Within r²SCAN+D3(BJ), Ga5H9 (space group No. 107) is found to have a mh* (harmonic average over directions) of 0.864 m₀ and a median energy of optical transitions of 5.682 eV.
BaAg2SiTe3Se (space group Cmm2) was studied in r2SCAN meta-GGA, where its mh* (harmonic average over directions) equals 0.404 m₀.
Ge2CdO2I2 (space group No. 12) was studied in rVV10, where its mh* (harmonic average over directions) equals 0.603 m₀.
Within rVV10, C2H9N5S7 (space group No. 2) (remark: doubtful) is found to have a mh* (harmonic average over directions) of 2.767 m₀.
TlMgSbBr6 (space group No. 149) (P = 0.5 GPa) was studied in DFT (PBEsol), where its mh* (harmonic average over directions) equals 1.650 m₀.
A sheet of WMo2S6 (+1.5% biaxial strain in its plane) was studied in GFN1-xTB (tight binding), where its mh* (harmonic average over directions) equals 1.146 m₀, its strain-induced change in total energy equals 4.877 meV atom⁻¹ and its mean in-plane 2D stress (positive = tensile) equals 1.662 N/m.
Within optB88-vdW, Na4SrTe2F2 (space group P4/mmm) is found to have a mh* (harmonic average over directions) of 1.014 m₀.
SiGe3N4O2 (space group No. 1) ((001) biaxial strain, ε∥ = +4.5%, ε⊥ = 0) was studied in r²SCAN+rVV10, where its mh* (harmonic average over directions) equals 3.224 m₀.
Within rVV10, C4HN5 (space group No. 14) (uniaxial [100] strain of +0.5%) is found to have a mh* (harmonic average over directions) of 5.419 m₀.
Within r2SCAN meta-GGA, Na5NpO6 (space group No. 12) (+2.25% equibiaxial strain in (100)) is found to have a mh* (harmonic average over directions) of 3.283 m₀, a strain-induced change in total energy of 4.973 meV atom⁻¹ and an avg. in-plane stress (+ = tension) of 2.656 GPa.
PbGe3O8 (space group C2/m) (+1.6% uniaxial strain along [010]) was studied in r2SCAN meta-GGA, where its mh* (harmonic average over directions) equals 1.445 m₀, its strain-induced change in total energy equals 2.731 meV atom⁻¹ and its uniaxial stress (+ tensile, − compressive) equals 5.384 GPa.
Within r2SCAN meta-GGA, MgCd2HgS4 (space group No. 121) is found to have a mh* (harmonic average over directions) of 0.515 m₀ and a median energy of optical transitions of 6.095 eV.
Within DFT (PBEsol), PInO3 (space group Pnma) is found to have a mh* (harmonic average over directions) of 1.818 m₀, an isotropic shear modulus μ (Hill approximation) of 52.32 GPa, an E_VRH of 134.8 GPa, a Poisson's ratio (Hill) of 0.288 and a vL (polycrystal) of 5.741 km/s.
Within rVV10, C18H10F3NO6S4 (space group No. 2) (P = 3 GPa) (remark: doubtful) is found to have a mh* (harmonic average over directions) of 2.411 m₀.
Within r2SCAN meta-GGA, CaSn2Te3 (space group No. 164) is found to have a mh* (harmonic average over directions) of 0.129 m₀.
Within TASK, CS2 (space group No. 136) (remark: doubtful) is found to have a mh* (harmonic average over directions) of 1.379 m₀.